Simulation summary

MnNi4Ge (100) surface [C2/m], 11.2-Å-thick slab / HSEsol / magnetic moment 1.1 μB per atom
Mn3Ir2Pt10Ga [Pmm2], near configuration / HSEsol / density of states within about 0.4 eV of the Fermi energy 0.469 states/eV per atom / degree of spin polarisation around E_F 10.89 % / net μ_spin per cell 14.1 μ_B / max. atomic spin moment m_s 4.327 μ_B
Fr2MgSeS [Ima2] / MS-PBEl / formation energy -1.3 eV/atom
enargite-type Cu3SbS4, Pt_Cu (site 1 of 2), 1 of 12 replaced / DFT-r2SCAN / density of states within about 0.4 eV of the Fermi energy 0.315 states/eV per atom
Si3GeSn2 [P3m1], Si_Sn (q = 0) (site 4 of 4), 36-site supercell, all Δμ = 0 relative to the elemental phases / r2SCAN+SOC (remark: doubtful: it includes the strain energy of another functional's geometry) / E_form -0.2 eV
NpSbTe [P4/nmm], V_Np (q = 0), cell size N_atoms = 24 / DFT (LDA) (remark: doubtful) / net μ_spin per cell 24.88 μ_B
MgAgCu2 [I-4m2], V_Cu (q = 0) (site 2 of 2), cell size N_atoms = 32 / DFT-HSE06 / density of states within about 0.4 eV of the Fermi energy 0.235 states/eV per atom
Ga4P3Sb [P1] / SCAN0 / computed widest gap in the density of states around E_F 1.716 eV / computed HOMO-LUMO gap 1.716 eV
CdHg3Te4 [Amm2], Au_Hg (site 1 of 2), 1 of 12 replaced / DFT-HSE06 / computed HOMO-LUMO gap 0.000 eV
Zr2TaS6, V_Zr (q = 0) in a sheet, 27-site supercell, all Δμ = 0 relative to the elemental phases / DFT-PBEsol / E_form 6.5 eV
Pd3Au2In2Sn [R3m], (11-20) surface, 8.8 Å film / GAM (remark: doubtful: the cells may differ in a second way, such as a distortion that only some of them made, so their differences needn't come from the stated change) / density of states within about 0.2 eV of the Fermi energy 0.422 states/eV per atom
CaPtGa (11-20) surface [P-6m2], 8.6-Å-thick slab / DFT-HSE06 (remark: doubtful: it includes the strain energy of another functional's geometry) / surface energy per unit area 1.0 J m-2
Ti2Ga5 [P4/mbm] / PET-OMat-S (machine-learned potential) (remark: without LO-TO splitting) / highest Γ-point phonon frequency 265 cm-1
IrPt, (001) film, ~8 Å thick, outermost Ir replaced by Co / HISS / density of states within about 0.2 eV of the Fermi energy 0.356 states/eV per atom / degree of spin polarisation around E_F 14.59 % / max. atomic spin moment m_s 2.667 μ_B
Ca8Mg3Zn3 [Amm2] / DFT-r2SCAN / density of states within about 0.4 eV of the Fermi energy 0.688 states/eV per atom / ΔE_mix vs. I4/mmm Ca4Mg3 and I4/mmm Ca4Zn3 -9.478 meV/atom
HfTiNi2Si8 [P1], neutral Ni vacancy (5-fold site), 36-atom cell, from the pure elements / r2SCAN+rVV10 / E_form 1.3 eV
HfRuPdGa [I-4m2], (100) surface, 10.5 Å film / r2SCAN+rVV10 / surface energy per unit area 2.4 J m-2
Hf6Ti6Al3In [Fmm2] / PET-OMAD-S (machine-learned potential) / Voigt–Reuss–Hill shear modulus 51.97 GPa / Young's modulus (Voigt–Reuss–Hill average) 134.0 GPa / maximum phonon frequency at Γ (simulation cell) 322.3 cm-1 / ΔE_mix vs. Pmm2 Hf3Ti3Al2 and Pmm2 Hf3Ti3In2 4.803 meV/atom / Poisson's ratio ν_H in the Hill approximation 0.290 / polycrystalline longitudinal sound velocity 4.487 km s⁻¹
Sr2AlInBi4 [Pmma] / DFT-r2SCAN / volume per atom 31 Å³/atom
CaY2Te3 [P-3m1] / DFT-HSE06 / computed E_g 0.0 eV
Mn3Fe9CoNi2 [Cm] / MEAM (force field) / volume per atom 12 Å³/atom
VMn3Te8, neutral V-on-Te antisite (next to 3 Mn) in a sheet, 36-atom cell / DFT-r2SCAN / work function φ 4.9 eV
ScHf3Al8 [Cm], Ga substituting for Al (site 2 of 4), 1 in 24 / DFT-r2SCAN / unit-cell parameter a 9.129 angstrom / lattice constant b 5.271 angstrom / length of lattice vector c 9.123 angstrom / average nearest-neighbor distance at the 6-coordinate dopant site 2.623 angstrom / volumetric strain based on volume per atom -0.201 %
β-Mg2Si, Zr_Mg, Zr doping level: 2.5% / DFT-r2SCAN (remark: doubtful: the moment doesn't fit the electron count, so bands are partly filled on this k-mesh) / net μ_spin per cell 1.001 μ_B / max. atomic spin moment m_s 0.334 μ_B
BaIrGe3 [I4mm], Pb_Ge (4-fold site), 1 of 15 replaced / DFT-HSE06 / density of states within about 0.4 eV of the Fermi energy 0.325 states/eV per atom
GdMnGe2O7 [Cmme], S_O (next to 2 Ge), 1 of 28 replaced / DFT-PBEsol / net μ_spin per cell 44 μ_B / max. atomic spin moment m_s 6.876 μ_B
A15 V3Sn [Pm-3n], Ti_Sn, Ti doping level: 12.5% / DFT (LDA) / density of states within about 0.4 eV of the Fermi energy 1.272 states/eV per atom
Pt2Cu (001) surface [Cmcm], 9.7-Å-thick slab / DFT-HSE06 / density of states within about 0.2 eV of the Fermi energy 0.522 states/eV per atom
Tl4SSe [P-1] / DFT-PBEsol (remark: doubtful) / lattice constant b 7.053 angstrom / length of lattice vector c 7.072 angstrom
Ti2Cr2C3 [C2/m], (001) surface, 4.8 Å film / SevenNet-0 (machine-learned potential) / surface energy per unit area 1.9 J m-2
InAl2Sb3 [Imm2], (010) surface, 13.3 Å film / DFT-r2SCAN / valence band maximum below the vacuum level 4.9 eV
LaMnRhGe2 [I-4m2], V_Rh (q = 0), cell size N_atoms = 30 / DFT-r2SCAN (remark: doubtful: the result may have an error that comes from the set-up or the analysis) / net μ_spin per cell 0.239 μ_B